Computed values

According to optB88-vdW//rev-vdW-DF2, the reaction Ta((CH3)3CNH)(NH2)* + H* → Ta(NH2)* + (CH3)3CNH2* on N-terminated ε-TaN(10-11) (remark: the same calculation in rev-vdW-DF2 missed its lab check) has an activation barrier from the separately adsorbed reactants of 2.21 eV.
At the r2SCAN meta-GGA level, a substitutional boron atom adjacent to the copper interstitial (B_Si–Cuᵢ) in Si (elemental silicon) (charge-state-specific ground-state geometry) shows a relaxation volume (charge 0) of -10.8 Å³, a slope of the formation energy with tensile biaxial strain in the (001) plane (charge 0) of 82 meV/%, a slope of the formation energy with tensile strain under uniaxial stress along [110] (charge 0, minimum over orientations) of 34 meV/% and a slope of the formation energy with tensile strain under uniaxial stress along [110] (charge 0, maximum over orientations) of 43 meV/%.
According to rev-vdW-DF2//r²SCAN+rVV10, the reaction S(g) → S(surface) on S/RuAl(110) with 4.0 S atoms nm⁻² adsorbed on the originally clean surface (lateral cell area of 1.00 nm²) (remark: r2SCAN+rVV10 missed its lab check; r2SCAN+rVV10's magnetism here may be an artefact) has a mean reaction energy (from zero up to this coverage) of -5.46 eV.
According to HSE06//r²SCAN+rVV10, F-containing a-HfO₂ after O → 2 F exchange at 3.3 O/nm² (rearranged structure) (lateral cell area of 1.20 nm²) (remark: a rebuilt layer, which a real surface needn't reach; one patch of a glass that a learned potential made; the slab may be too thin) has a highest occupied level of the slab's upper half (relative to vacuum) of -9.77 eV and a lowest unoccupied level of the slab's upper half (relative to vacuum) of -3.41 eV.
At the RPBE on rescaled rev-vdW-DF2 geometries level, substitutional Zn at the Ti site 1.3 Å below the Al-terminated γ-TiAl(110) surface (indexed on the four-atom unit cell) (remark: the same calculation in rev-vdW-DF2 missed its lab check on pure metals) shows a substitution energy (Zn taken from solid Zn, Ti returned to solid Ti) of 0.32 eV and a segregation energy (from the like site 4.2 Å deep, negative if this site is favored) of -0.04 eV.
According to transition-state theory on RPBE with PBEsol's prefactor, a single Ir adatom on Ir(111) with Co in a quarter of its top layer (remark: not checked against measurements; the added element's arrangement is assumed) has a rate per path of hopping in the easiest direction (25 °C) of 2.6e+06 s⁻¹, a rate per path of hopping in the easiest direction (100 °C) of 4.2e+07 s⁻¹, a rate per path of hopping in the easiest direction (250 °C) of 9.9e+08 s⁻¹ and a rate per path of hopping in the easiest direction (400 °C) of 5.7e+09 s⁻¹.
At the ωB97M-V//ωB97X-D3(BJ) level, the reaction Ni(CO)₂(NH₃)(g) + e⁻ → Ni(CO)₂⁻(g) + NH₃(g) (remark: not checked against measurements; the double hybrid and the other functionals disagree) shows a thermochemical threshold energy at 0 K of 0.42 eV.
According to ωB97X-D3(BJ), gaseous ZrCpBr2⁻ (triplet, anion of: dibromo(cyclopentadienyl)zirconium) (remark: a ground state's spin is unsure) has a Hirshfeld charge on the Zr atom of 0.18 e, a Hirshfeld charge on the cyclopentadienyl ligand of -0.39 e, a Hirshfeld charge on each Br atom of -0.40 e, a Hirshfeld spin population on the Zr atom of 1.49, a Hirshfeld spin population on the cyclopentadienyl ligand of 0.38 and a Hirshfeld spin population on each Br atom of 0.07.
At the LAK on r²SCAN geometries level, a Zn atom (neighbours O at 1.93, 1.96 and 1.97 Å; H at 1.80 Å; nearest metal Zn at 2.88 Å; 1.8 Å from the defect) at an O vacancy holding two H (charge +1; as two H on metals; the missing O was bonded to 1 In and 3 Zn; nearest metals Zn at 1.8 Å, Zn at 1.9 Å, Zn at 2.1 Å, In at 2.6 Å and Ga at 3.2 Å) in amorphous In-Ga-Zn oxide (In:Ga:Zn = 1:1:4) (remark: a learned potential made the glass; the isotropic part lacks core polarization; this form is never the stable one in HSE06) shows an isotropic ⁶⁷Zn hyperfine coupling of 14.7 MHz, a principal ⁶⁷Zn hyperfine value (smallest in size) of 8.5 MHz, a principal ⁶⁷Zn hyperfine value (middle in size) of 11.6 MHz and a principal ⁶⁷Zn hyperfine value (largest in size) of 23.9 MHz.
At the rev-vdW-DF2 on r²SCAN+rVV10 geometries level, one H2O molecule in amorphous Si-O-C network in which 9% of the atoms are C and none are H (model stoichiometry Si₄₂C₁₀O₆₄) (at the minimum-energy site of one simulation cell, centre 2.11 Å from the closest atom of the guest-free glass, closest contact O···Si = 1.85 Å) (remark: not checked against measurements; the glass is a bond-switching model; for the intact gas, which may also react with the glass) shows a solution energy (from the free gas, negative if bound) of -0.75 eV.
At the r2SCAN meta-GGA level, an O atom (bonded to 2 In and 2 Zn; 3.86 Å from the defect) at an O vacancy holding one H (charge -1; as H on metal; the missing O was bonded to 1 In, 1 Ga and 1 Zn; nearest metals Ga at 1.6 Å, In at 2.2 Å, Zn at 2.9 Å, In at 3.3 Å and In at 3.5 Å) in amorphous In-Ga-Zn-O (In:Ga:Zn = 5:1:6) (remark: such values missed their lab check; a learned potential made the glass; it may ionize in a larger cell; metals trap two of the electrons, and in HSE06 such forms are almost never as stable as charge +1) shows a quadrupole coupling C_Q of ¹⁷O of 4.76 MHz and a field-gradient asymmetry η of 0.59.
At the CCSD(T)//ωB97X-D3(BJ) level, gaseous InHI2 (name: hydridodiiodoindium) (remark: not checked against measurements) shows a vertical ionization energy of 9.44 eV, an adiabatic ionization energy of 9.13 eV and an adiabatic electron affinity of 1.84 eV.
According to CCSD(T)//ωB97X-D3(BJ), the gas-phase dissociative ionization e⁻ + SrMe2 → SrMe⁺ + CH3 + 2 e⁻ (remark: not checked against measurements) has a thermochemical threshold energy at 0 K of 7.13 eV.
At the PBEsol with spin–orbit coupling + Landauer transport level, an asymmetric Σ3 (221̄)/(001) grain boundary with a [11̄0] tilt axis in bcc Ta (remark: the same calculation in r2SCAN missed its lab check) shows a specific resistance of 0.542 fΩ m², a mean electron reflection probability (incident from the (22-1) grain) of 48.2 %, a mean electron reflection probability (incident from the (001) grain) of 49.9 % and a Landauer conductance per area of 0.9049 ×10¹⁵ S/m².
According to B3LYP-D4/C-PCM, the third transition state in the aqueous cleavage of the Si-O bond of Si(NHSiH3)(OSiH3)(OH)-OSiH3 (a cluster model of silicon oxynitride) by HF2⁻ (3 further explicit waters, etchant at 1 mol/L, associative path; at this point: Si-O breaks) has a Si-O distance (bond to the leaving group) of 2.267 Å and a magnitude of the imaginary frequency of 97 cm-1.
At the r²SCAN+rVV10//rev-vdW-DF2 level, the elementary step CH₃NH₂* + * → CH₃NH* + H* on Ru(0001) (remark: the same calculation in rev-vdW-DF2 missed its lab check) shows an activation barrier from the adsorbed reactant of 1.21 eV and an energy of the transition state relative to the gas-phase reactant of -0.31 eV.
At the optB88-vdW//rev-vdW-DF2 level, the reaction Zn(dmap)* → Zn* + dmap* on Cu(111) (dmap: 1-dimethylamino-2-propoxide) (remark: the same calculation in rev-vdW-DF2 missed its lab check) shows an activation barrier from the adsorbed reactant of 0.72 eV.
At the r²SCAN+rVV10 level, an O atom (in ClMoO2; bonded to Mo, and to Al of the surface) of reacted MoO2Cl2 (split into ClMoO2 (on Al and N) and Cl (on Al)) on clean AlN(101̄0) slab (surface coverage 1.08 nm⁻²) (remark: other products may be lower) shows a bond length O-Mo of 1.84 Å, a bond length O-Al (to the surface) of 1.75 Å and a height above the adsorbate-free surface's top heavy atom of 1.7 Å.
According to rev-vdW-DF2, the reaction Al(iPr-amd)* → Al* + iPr-amd* on Al/Co-terminated CoAl(110) (iPr-amd: N,N'-diisopropylacetamidinate) (remark: the program warned about an electronic state; DFT didn't follow the whole path) has a Al-N distance in the transition state (breaking bond) of 2.78 Å, a magnitude of the transition state's imaginary frequency (rigid slab) of 148 cm-1, a net Bader charge on the adsorbate in the transition state of 0.05 e and a zero-point correction to the forward barrier of -0.04 eV.
At the B2GP-PLYP-D3(BJ)//ωB97X-D3(BJ) level, gaseous Re(NMe2) (name: (dimethylamido)rhenium) (remark: not checked against measurements; includes a large, rough spin-orbit shift) shows an anion vertical detachment energy of 0.66 eV.
According to LC-ωPBE-D3(BJ)/SMD//B3LYP-D4, Si–Si bond rupture in aqueous medium with F⁻ as the etching species (silicon represented by the cluster SiH₂(OH)–SiF₃) (1 M etchant, 3 more waters treated explicitly, associative channel) (remark: this method missed its lab check; no saddle was found, so a constrained structure stands in for it; in ωB97M-V/SMD it lies below a neighboring minimum, so is no barrier from that side) has a Gibbs energy of the third transition state relative to the separated reactants (Si-O forms, 25 °C) of 28.1 kJ/mol.
According to a collision-limit estimate on r²SCAN-D4//PBE0-D3(BJ), the gas-phase reaction GeCl2(PH3) → GeCl2 + PH3 (remark: not checked against measurements; at the collision or kT/h limit) has a log10 of an upper bound on the high-pressure rate constant in s⁻¹ (400 °C) of 13.1.
According to rev-vdW-DF2, the reaction CH3C(C)NCHCHN* → CH3CC* + NCHCHN* on Al/Ni-terminated NiAl(110) has a C-N distance in the transition state (breaking bond) of 1.96 Å, a magnitude of the transition state's imaginary frequency (rigid slab) of 366 cm-1, a net Bader charge on the adsorbate in the transition state of -3.53 e and a zero-point correction to the forward barrier of -0.09 eV.
According to harmonic transition-state theory on RPBE//rev-vdW-DF2, the elementary step CH₃C(CH₃)N* + O* → CH₃C(CH₂)N* + OH* on Ni(111) has a log10 of the forward rate constant in s⁻¹ (200 °C, per site at unit coverages) of 2.9, a log10 of the forward rate constant in s⁻¹ (300 °C, per site at unit coverages) of 4.6, a log10 of the forward rate constant in s⁻¹ (400 °C, per site at unit coverages) of 5.8 and a log10 of the backward rate constant in s⁻¹ (300 °C, per site at unit coverages) of 9.8.
At the r2SCAN meta-GGA level, an O atom (bonded to 4 In; 3.32 Å from the defect) at an O vacancy holding one H (charge -1; as H on metal; the missing O was bonded to 2 In and 1 Ga; nearest metals Ga at 1.9 Å, In at 2.2 Å, In at 2.5 Å, In at 3.5 Å and In at 3.7 Å) in amorphous In-Ga-Zn-O (In:Ga:Zn = 3:1:1) (remark: not checked against measurements; a learned potential made the glass; it may ionize in a larger cell; metals trap two of the electrons, and in HSE06 such forms are almost never as stable as charge +1; without the cell's charged background, about 0.2 eV higher per unit of positive charge; with the core hole its sign may differ) shows an initial-state O 1s binding-energy shift (relative to its element's mean in the defect-free film) of -0.19 eV and an initial-state O 1s binding-energy shift (relative to the same atom without the defect) of 0.06 eV.
At the r2SCAN meta-GGA level, a Ga atom (bonded to 5 O; 3.49 Å from the defect) at an O vacancy holding two H (charge +2; as one H on metal and a hydroxyl; the missing O was bonded to 2 In, 1 Ga and 1 Zn; nearest metals Zn at 1.9 Å, In at 2.2 Å, Ga at 2.4 Å, In at 2.6 Å and Zn at 3.2 Å) in amorphous In-Ga-Zn-O (In:Ga:Zn = 2:1:2) (remark: not checked against measurements; a learned potential made the glass; without the cell's charged background, about 0.2 eV higher per unit of positive charge; with the core hole its sign may differ) shows an initial-state Ga 1s binding-energy shift (relative to its element's mean in the defect-free film) of 0.19 eV and an initial-state Ga 1s binding-energy shift (relative to the same atom without the defect) of -0.01 eV.
At the r2SCAN meta-GGA level, substitutional Cl at the O site in a-InGaZnO with In:Ga:Zn = 1:4:1 (charge +1, as a chloride ion, with Cl bonded to Ga at 2.27 Å, Ga at 2.52 Å, Zn at 2.58 Å, Ga at 2.69 Å) (remark: a learned potential made the glass) shows a highest harmonic wavenumber of the defect's atoms, with the host held of 325 cm-1 and a Bader charge of that Cl of -0.66 e.
According to r²SCAN+rVV10, wz-GaN:Zn,Si with 16.7% Zn and 16.7% Si as percentages of all cation sites ((0001) film, equibiaxial strain +2%, one SQS realization, cell contents Ga₃₂Zn₈Si₈N₄₈) has a mean Bader charge of Ga of 1.66 e, a mean Bader charge of Zn of 1.12 e, a mean Bader charge of Si of 3.13 e and a mean Bader charge of N of -1.82 e.
At the ωB97M-V//ωB97X-D3(BJ) level, the gas-phase conversion of NbBr₅ to Nb(CH₃O)Br₄ via protonolysis by CH₃OH with release of HBr (remark: this method missed its lab check on transition metals' reaction enthalpies) shows a reaction enthalpy at 298 K of -47.8 kJ/mol, a Gibbs energy of reaction at 100 °C and 1 bar of -50.1 kJ/mol, a Gibbs energy of reaction at 200 °C and 1 bar of -50.6 kJ/mol, a Gibbs energy of reaction at 300 °C and 1 bar of -51.1 kJ/mol and a Gibbs energy of reaction at 400 °C and 1 bar of -51.7 kJ/mol.
According to scalar-relativistic r²SCAN, an isolated pair of neutral P and W atoms (lowest electronic state found, relative to the separate atoms) (remark: not checked against measurements; lacks spin-orbit coupling, which matters here) has an interaction energy (1.5 Å apart) of 9.688 eV, an interaction energy (1.6 Å apart) of 4.021 eV, an interaction energy (1.8 Å apart) of -1.918 eV and an interaction energy (2 Å apart) of -3.845 eV.
At the DFT (PBEsol) level, P42/nmc tetragonal ZrO₂, Er on 18.8% of cation sites, compensating O vacancies on 4.69% of O sites (zero pressure, one Zr₂₆Er₆O₆₁ SQS) (remark: the same calculation in r2SCAN+rVV10 missed its lab check; the polar phase is strongly distorted; a more distorted form of the stress-free polar phase is lower; nearer to cubic than to tetragonal) shows an energy relative to the polar Pca21 phase of -66.9 meV per formula unit.
According to transition-state theory on optB88-vdW//r²SCAN+rVV10, tricarbonyl(trimethylenemethane)ruthenium adsorbed on a full inhibitor layer of butanethiol (bound by BuSH + OH* → C4H9S* + H2O; 5.2 per nm²), less one molecule per cell, on amorphous InGaZnO₄ with 6.9×10¹⁴ OH/cm² (1.16 nm² periodic slab, gas held at 10 Pa) (remark: not checked against measurements; one patch of a glass that a learned potential made; the slab has a lower form; with estimated vibrations) has a log10 of the equilibrium fractional coverage by the intact molecule, ignoring reactions (250 °C) of -8.3.